First-principles data

Crystal, Space group, System, Theory, Remark, Result
bixbyite indium oxide, -, "Pt at an interstitial site, chemical potentials referenced to the elemental phases", HSE06, a lower state may be missing; a hybrid suits this metal reservoir poorly; not checked against measurements, "formation energy with the Fermi level at midgap 2.60 eV; defect charge state q (E_F at midgap) 2 e; E_f(q = +4, E_F = E_VBM) -2.54 eV; E_f(q = +2, E_F = E_VBM) -0.01 eV"
4H-silicon carbide, #186, "Pb substituting for Si, Wyckoff 2b, 4 × C at ⟨d⟩ = 1.89 Å, all Δμ = 0 relative to the elements", HSE06, not checked against measurements, "formation energy with the Fermi level at midgap 4.91 eV; defect charge state q (E_F at midgap) 0.00 e; E_f(q = 0, E_F = E_VBM) 4.91 eV"
wurtzite cadmium selenide, -, "Mg at an interstitial site, chemical potentials referenced to the elemental phases", rev-vdW-DF2 with HSE06 band edges, a lower state may be missing; not checked against measurements, formation energy with the Fermi level at midgap -0.97 eV; defect charge state q (E_F at midgap) 2 e
m-hafnium oxide, -, "H substituting for O, 4e Wyckoff site, 3 Hf + 1 O neighbours, mean distance 2.19 Å, chemical potentials set to the elemental phases", rev-vdW-DF2 with HSE06 band edges, not checked against measurements, formation energy with the Fermi level at midgap 4.05 eV; defect charge state q (E_F at midgap) 1 e
indium arsenide (InAs), -, "N at an interstitial site, chemical potentials referenced to the elemental phases", rev-vdW-DF2 with HSE06 band edges, a lower state may be missing; not checked against measurements, formation energy with the Fermi level at midgap 2.87 eV; defect charge state q (E_F at midgap) 1 e
cristobalite-like germanium diselenide, #122, "F substituting for Se, chemical potentials referenced to the elemental phases", HSE06, not checked against measurements, "formation energy with the Fermi level at midgap -1.65 eV; defect charge state q (E_F at midgap) 0.00 e; E_f(q = +1, E_F = E_VBM) -2.67 eV; E_f(q = 0, E_F = E_VBM) -1.65 eV; E_f(q = -1, E_F = E_VBM) -0.40 eV"
zinc-blende InP, F-43m, "Ba on In's site, with the pure elements as reservoirs", HSE06, not checked against measurements, "formation energy with the Fermi level at midgap 1.14 eV; defect charge state q (E_F at midgap) -1 e; E_f(q = 0, E_F = E_VBM) 1.25 eV; E_f(q = -1, E_F = E_VBM) 1.84 eV"
rhombohedral bismuth telluride, -, "Al substituting for Bi, chemical potentials referenced to the elemental phases", r2SCAN+rVV10 with HSE06 band edges, not checked against measurements, formation energy with the Fermi level at midgap -0.16 eV; defect charge state q (E_F at midgap) 0.00 e
2H-tungsten disulfide, -, "vanadium substituting for W, chemical potentials referenced to the elemental phases", HSE06, a hybrid suits this metal reservoir poorly; not checked against measurements, "formation energy with the Fermi level at midgap -0.89 eV; defect charge state q (E_F at midgap) -1 e; E_f(q = 0, E_F = E_VBM) -0.27 eV; E_f(q = -1, E_F = E_VBM) -0.10 eV"
wurtzite InN, P63mc, "interstitial Zn, with the pure elements as reservoirs", HSE06, an unsure finite-size correction; a lower state may be missing; not checked against measurements, "formation energy with the Fermi level at midgap 0.48 eV; defect charge state q (E_F at midgap) 2 e; E_f(q = +2, E_F = E_VBM) -0.20 eV"
zincblende Ge₀.₅Si₀.₅, -, "Ba substituting for Ge, chemical potentials referenced to the elemental phases", r2SCAN with HSE06 band edges, not converged with the cell's size; not checked against measurements, formation energy with the Fermi level at midgap 3.40 eV; defect charge state q (E_F at midgap) -1 e
polar orthorhombic zirconia, -, "Pd at an interstitial site, chemical potentials referenced to the elemental phases", r2SCAN with HSE06 band edges, a lower state may be missing; not checked against measurements, formation energy with the Fermi level at midgap 5.03 eV; defect charge state q (E_F at midgap) 1 e
ordered Ge₀.₂₅Si₀.₇₅, #115, "O substituting for Ge, chemically ordered alloy, elemental reservoirs (Δμ_i = 0 for all species)", rev-vdW-DF2 with HSE06 band edges, not checked against measurements, formation energy with the Fermi level at midgap -1.22 eV; defect charge state q (E_F at midgap) 0.00 e
wurtzite AlN, P63mc, "Ni on Al's site, with the pure elements as reservoirs", HSE06, a hybrid suits this metal reservoir poorly; not checked against measurements, "formation energy with the Fermi level at midgap 3.99 eV; defect charge state q (E_F at midgap) -1 e; E_f(q = +1, E_F = E_VBM) 4.36 eV; E_f(q = 0, E_F = E_VBM) 4.58 eV; E_f(q = -1, E_F = E_VBM) 6.79 eV; E_f(q = -2, E_F = E_VBM) 11.54 eV"
carbon (C), #227, "N at an interstitial site, chemical potentials referenced to the elemental phases", rev-vdW-DF2 with HSE06 band edges, a lower state may be missing; not checked against measurements, formation energy with the Fermi level at midgap 9.77 eV; defect charge state q (E_F at midgap) 0.00 e
ordered Hf₀.₅Zr₀.₅O₂, #65, "Gd substituting for Zr, chemical potentials referenced to the elemental phases", HSE06, a lower state may be missing; a hybrid suits this metal reservoir poorly; the guest's 4f shell is frozen; not checked against measurements, "formation energy with the Fermi level at midgap 1.29 eV; defect charge state q (E_F at midgap) -1 e; E_f(q = +1, E_F = E_VBM) 3.27 eV; E_f(q = -1, E_F = E_VBM) 3.95 eV"
PZT 50/50 (Pb₂ZrTiO₆), #160, "Ta substituting for Zr, chemical potentials referenced to the elemental phases", r2SCAN with HSE06 band edges, not checked against measurements, formation energy with the Fermi level at midgap 0.64 eV; defect charge state q (E_F at midgap) 1 e
rhombohedral yttrium oxyfluoride, #166, "Cu at an interstitial site, chemical potentials referenced to the elemental phases", HSE06, a lower state may be missing; not checked against measurements, "formation energy with the Fermi level at midgap 2.94 eV; defect charge state q (E_F at midgap) 1 e; E_f(q = +3, E_F = E_VBM) -2.43 eV; E_f(q = +2, E_F = E_VBM) -2.08 eV; E_f(q = +1, E_F = E_VBM) -0.38 eV; E_f(q = -1, E_F = E_VBM) 10.61 eV"
Al₇BN₈, #8, "Ti substituting for Al, ordered alloy, 4-fold N-coordinated 4b site, mean host bond length 1.90 Å, pure-element chemical potentials", HSE06, a hybrid suits this metal reservoir poorly; not checked against measurements, "formation energy with the Fermi level at midgap 0.19 eV; defect charge state q (E_F at midgap) 1 e; E_f(q = +1, E_F = E_VBM) -2.34 eV; E_f(q = 0, E_F = E_VBM) 0.79 eV; E_f(q = -1, E_F = E_VBM) 5.17 eV; E_f(q = -2, E_F = E_VBM) 9.82 eV"
3R-molybdenum disulfide, #160, "As at an interstitial site, chemical potentials referenced to the elemental phases", rev-vdW-DF2 with HSE06 band edges, a lower state may be missing; not checked against measurements, formation energy with the Fermi level at midgap 4.11 eV; defect charge state q (E_F at midgap) -1 e
wurtzite beryllium oxide, #186, "F at an interstitial site, chemical potentials referenced to the elemental phases", HSE06, a lower state may be missing; not checked against measurements, "formation energy with the Fermi level at midgap 2.09 eV; defect charge state q (E_F at midgap) -1 e; E_f(q = +1, E_F = E_VBM) 0.27 eV; E_f(q = -1, E_F = E_VBM) 6.87 eV"
1T-hafnium disulfide, #164, "Ta at an interstitial site, chemical potentials referenced to the elemental phases", HSE06, a lower state may be missing; a hybrid suits this metal reservoir poorly; not checked against measurements, "formation energy with the Fermi level at midgap -0.60 eV; defect charge state q (E_F at midgap) 3 e; E_f(q = +3, E_F = E_VBM) -3.36 eV; E_f(q = +2, E_F = E_VBM) -2.25 eV; E_f(q = +1, E_F = E_VBM) -0.82 eV; E_f(q = 0, E_F = E_VBM) 0.95 eV"
wurtzite GaN, P63mc, "interstitial P, with the pure elements as reservoirs", rev-vdW-DF2 with HSE06 band edges, a lower state may be missing; not checked against measurements, formation energy with the Fermi level at midgap 6.43 eV; defect charge state q (E_F at midgap) 1 e
B-Ta2O5, C2/c, "interstitial Si, with the pure elements as reservoirs", r2SCAN with HSE06 band edges, a lower state may be missing; an unsure finite-size correction; not checked against measurements, formation energy with the Fermi level at midgap -4.57 eV; defect charge state q (E_F at midgap) 4 e
α-quartz silica, #154, "Y substituting for Si, chemical potentials referenced to the elemental phases", rev-vdW-DF2 with HSE06 band edges, not converged with the cell's size; not checked against measurements, formation energy with the Fermi level at midgap 0.51 eV; defect charge state q (E_F at midgap) -1 e
tetragonal rutile tin dioxide, -, "H substituting for O, chemical potentials referenced to the elemental phases", rev-vdW-DF2 with HSE06 band edges, not checked against measurements, formation energy with the Fermi level at midgap 2.56 eV; defect charge state q (E_F at midgap) 1 e
alpha-tin monoxide, -, "P substituting for O, chemical potentials referenced to the elemental phases", r2SCAN+rVV10 with HSE06 band edges, an unsure finite-size correction; not converged with the cell's size; not checked against measurements, formation energy with the Fermi level at midgap 5.03 eV; defect charge state q (E_F at midgap) -1 e
GaAl7N8, Cm, "interstitial Ta, an ordered alloy, with the pure elements as reservoirs", r2SCAN with HSE06 band edges, a lower state may be missing; an unsure finite-size correction; not checked against measurements, formation energy with the Fermi level at midgap 9.21 eV; defect charge state q (E_F at midgap) 3 e
argutite (germanium dioxide), -, "Cl substituting for O, chemical potentials referenced to the elemental phases", r2SCAN with HSE06 band edges, not converged with the cell's size; not checked against measurements, formation energy with the Fermi level at midgap 4.20 eV; defect charge state q (E_F at midgap) 1 e
tetragonal PbTiO3, P4mm, "As on Pb's site, with the pure elements as reservoirs", rev-vdW-DF2 with HSE06 band edges, not checked against measurements, formation energy with the Fermi level at midgap 0.83 eV; defect charge state q (E_F at midgap) 1 e
anatase titanium dioxide, -, "Nb substituting for Ti, chemical potentials referenced to the elemental phases", rev-vdW-DF2 with HSE06 band edges, not checked against measurements, formation energy with the Fermi level at midgap -0.11 eV; defect charge state q (E_F at midgap) 1 e
silicon (Si), -, "Mo at an interstitial site, chemical potentials referenced to the elemental phases", rev-vdW-DF2 with HSE06 band edges, a lower state may be missing; not checked against measurements, formation energy with the Fermi level at midgap 2.31 eV; defect charge state q (E_F at midgap) 0.00 e